Calculations on AuCd-type NbPt with DFT (PBEsol) yield a density of states within about 0.2 eV of the Fermi level of 0.835 states/eV per atom, a mean Fermi velocity of 4.137 10⁵ m/s, a Drude plasma energy (mean over directions) of 5.751 eV and a resistivity times mean free path, ρλ (mean over directions) of 8.610 10⁻¹⁶ Ω m².